Relaxed structures from a DFT study of the reaction Ge-H* + AlCl3 → Ge-Cl* + AlHCl2 (ligand's swap with surface hydrogen) on Ge(100)-(2×1), with one H on each dimer atom

They can include metastable forms and reference structures, such as a clean host or a free molecule. Learned potentials proposed many of the starting structures, and made any amorphous part.

A slab (1 Al, 3 Cl, 56 Ge and 24 H atoms), relaxed in r2SCAN+rVV10 with the first 32 atoms held:
84
Lattice="11.3135 0 0 0 11.3135 0 0 0 27.5" pbc="T T F"
H 3.677 0.849 6.007
H 9.331 0.846 6
H 4.808 1.98 6.007
H 10.467 1.982 6
H 0.846 3.674 6
H 6.505 3.677 6.007
H 1.982 4.811 6
H 7.637 4.808 6.007
H 3.674 6.503 6
H 9.334 6.505 6.007
H 4.811 7.639 6
H 10.465 7.637 6.007
H 0.849 9.334 6.007
H 6.503 9.331 6
H 1.98 10.465 6.007
H 7.639 10.467 6
Ge 2.828 0 6.937
Ge 8.485 0 6.937
Ge 0 2.828 6.937
Ge 5.657 2.828 6.937
Ge 2.828 5.657 6.937
Ge 8.485 5.657 6.937
Ge 0 8.485 6.937
Ge 5.657 8.485 6.937
Ge 1.414 1.414 8.352
Ge 7.071 1.414 8.352
Ge 4.243 4.243 8.352
Ge 9.899 4.243 8.352
Ge 1.414 7.071 8.352
Ge 7.071 7.071 8.352
Ge 4.243 9.899 8.352
Ge 9.899 9.899 8.352
Ge 11.291 0.022 9.758
Ge 8.508 2.806 9.755
Ge 2.806 2.85 9.76
Ge 0.022 5.635 9.76
Ge 5.634 5.679 9.758
Ge 2.851 8.463 9.755
Ge 8.463 8.507 9.76
Ge 5.678 11.292 9.758
Ge 4.243 1.413 11.086
Ge 7.067 4.237 11.08
Ge 9.899 7.071 11.089
Ge 1.42 9.903 11.08
Ge 9.9 1.417 11.252
Ge 1.413 4.243 11.258
Ge 4.239 7.07 11.252
Ge 7.071 9.899 11.256
Ge 2.83 -0.001 12.449
Ge 5.657 2.826 12.448
Ge 8.485 5.645 12.444
Ge 0.012 8.485 12.444
Ge 8.476 0.013 12.712
Ge 0 2.824 12.717
Ge 2.832 5.656 12.717
Ge 5.643 8.494 12.712
Ge 1.5 1.329 14.004
Ge 6.985 1.503 14.016
Ge 4.327 4.156 14.004
Ge 9.807 4.312 14.01
Ge 7.11 6.959 13.988
Ge 1.345 7.163 14.01
Ge 10.01 9.859 13.988
Ge 4.153 9.985 14.016
Ge 9.052 7.918 15.121
Ge 5.126 0.53 15.275
Ge 3.36 2.297 15.266
Ge 7.952 3.356 15.29
Ge 6.177 5.11 15.29
Ge 10.819 6.15 15.263
Ge 2.3 9.018 15.291
Ge 0.546 10.793 15.291
H 8.56 8.41 16.568
H 5.506 0.151 16.714
H 2.975 2.681 16.703
H 8.336 2.966 16.723
H 5.769 5.515 16.711
H 11.159 5.811 16.715
H 2.69 8.633 16.724
H 0.142 11.2 16.712
Al 8.946 8.021 18.285
Cl 8.456 5.978 18.383
Cl 10.989 8.513 18.386
Cl 7.57 9.395 19.059

A slab (1 Al, 3 Cl, 56 Ge and 24 H atoms), relaxed in r2SCAN+rVV10 with the first 32 atoms held:
84
Lattice="11.3135 0 0 0 11.3135 0 0 0 27.5" pbc="T T F"
H 3.677 0.848 6.007
H 9.331 0.846 6
H 4.808 1.98 6.007
H 10.467 1.982 6
H 0.846 3.674 6
H 6.505 3.677 6.007
H 1.982 4.811 6
H 7.637 4.808 6.007
H 3.674 6.503 6
H 9.334 6.505 6.007
H 4.811 7.639 6
H 10.465 7.637 6.007
H 0.848 9.334 6.007
H 6.503 9.331 6
H 1.98 10.465 6.007
H 7.639 10.467 6
Ge 2.828 0 6.937
Ge 8.485 0 6.937
Ge 0 2.828 6.937
Ge 5.657 2.828 6.937
Ge 2.828 5.657 6.937
Ge 8.485 5.657 6.937
Ge 0 8.485 6.937
Ge 5.657 8.485 6.937
Ge 1.414 1.414 8.352
Ge 7.071 1.414 8.352
Ge 4.243 4.243 8.352
Ge 9.899 4.243 8.352
Ge 1.414 7.071 8.352
Ge 7.071 7.071 8.352
Ge 4.243 9.899 8.352
Ge 9.899 9.899 8.352
Ge 11.289 0.021 9.757
Ge 2.809 2.848 9.758
Ge 8.506 2.806 9.755
Ge 0.023 5.634 9.759
Ge 5.635 5.681 9.757
Ge 2.851 8.464 9.755
Ge 8.462 8.508 9.76
Ge 5.679 11.291 9.76
Ge 4.244 1.413 11.087
Ge 7.067 4.238 11.079
Ge 9.899 7.071 11.084
Ge 1.419 9.904 11.079
Ge 9.891 1.41 11.25
Ge 1.416 4.241 11.253
Ge 4.247 7.08 11.25
Ge 7.071 9.899 11.259
Ge 5.662 2.823 12.448
Ge 8.483 5.652 12.441
Ge 0.005 8.488 12.441
Ge 2.833 11.308 12.448
Ge 8.469 0.01 12.724
Ge 11.311 2.816 12.7
Ge 2.841 5.66 12.701
Ge 5.647 8.501 12.724
Ge 1.492 1.33 13.99
Ge 6.975 1.496 14.028
Ge 4.327 4.165 13.99
Ge 9.809 4.299 13.987
Ge 7.111 6.961 13.999
Ge 1.359 7.162 13.987
Ge 10.009 9.859 13.999
Ge 4.161 9.996 14.028
Ge 9.077 7.893 15.109
Ge 3.336 2.321 15.243
Ge 10.838 6.133 15.228
Ge 5.093 0.563 15.282
Ge 7.957 3.351 15.275
Ge 6.184 5.101 15.282
Ge 2.305 9.013 15.276
Ge 0.556 10.787 15.283
H 5.417 0.241 16.74
H 2.946 2.711 16.678
H 8.352 2.995 16.715
H 5.802 5.482 16.717
H 11.143 5.828 16.701
H 8.803 8.168 16.681
H 2.661 8.619 16.715
H 0.175 11.169 16.717
Cl 5.843 8.601 17.171
Cl 8.37 11.127 17.174
Al 7.789 9.18 17.744
Cl 8.515 8.451 19.56

A molecule (1 Al, 2 Cl and 1 H atoms), relaxed in r2SCAN+rVV10:
4
pbc="F F F"
H 0.994 -0.14 -1.376
Al 0.085 -0.012 -0.116
Cl -0.3 1.844 0.739
Cl -0.779 -1.692 0.754
